DFT results

* Sr<sub>2</sub>Co<sub>4</sub>CuSb<sub>3</sub> (#115): SevenNet-l3i5 (machine-learned potential) compression modulus 75 GPa
* La<sub>2</sub>Ti<sub>2</sub>SiO<sub>9</sub> (#12): GW (G0W0@r²SCAN) calculated direct gap E<sub>g</sub>,dir 4.752 eV
* lithium hexafluoroantimonate (#225): HSE calculated direct gap E<sub>g</sub>,dir 7.463 eV
* LiAgAlInS<sub>4</sub> (#82): evGW0@r²SCAN calculated direct gap E<sub>g</sub>,dir 3.520 eV
* SnBiSbTe<sub>4</sub> (#11): r²SCAN+rVV10 electron band mass 0.14 m_e
* TiFeRhGe (#216): GGA-PBEsol magnetic moment 0.25 Bohr magnetons per atom
* AgHS (#26): GW (G0W0@r²SCAN) calculated electronic band gap 2.18 eV
* Au<sub>3</sub>Cu<sub>2</sub> (#166): HSE average DOS within approximately ±0.2 eV of the Fermi level 0.236 states/eV per atom
* tetragonal scheelite BiVO4 (I41/a), +0.8% biaxial strain in the (001) plane: SevenNet-l3i5 (machine-learned potential) energy difference ΔE with respect to the unstrained lattice 0.973 meV/atom, average of the two in-plane principal stresses (tension taken as positive) 1.467 GPa
* Cd2BiSbO6 (R-3): HLE17 median optical transition energy 6.786 eV
* NiTaF<sub>6</sub> (#123), P4/mmm atomic arrangement with 67% mixed pairs: PBEsol+DMFT largest long-lived d-shell local moment in the paramagnetic state 1.950 μ_B, largest instantaneous d-electron local moment 1.964 μ_B
* PbGe<sub>3</sub>Te<sub>4</sub> (#6): r²SCAN ΔE<sub>f</sub> -0.13 eV per atom
* In2C3P6 (Cmmm): r²SCAN compression modulus 28 GPa
* C<sub>3</sub>H<sub>6</sub>Cl<sub>6</sub>Si<sub>3</sub> (#2), pressure: 0.5 GPa: rev-vdW-DF2 orientationally averaged effective hole mass (harmonic average) 2.709 m_e
* Nb<sub>2</sub>CoAl<sub>3</sub> (#65): SOGGA11 average DOS within approximately ±0.2 eV of the Fermi level 0.703 states/eV per atom, degree of spin polarisation around E<sub>F</sub> -28.98 %, largest atomic spin magnetic moment 0.642 μ_B
* TiNi<sub>5</sub> (#194): GGA-PBEsol compression modulus 213 GPa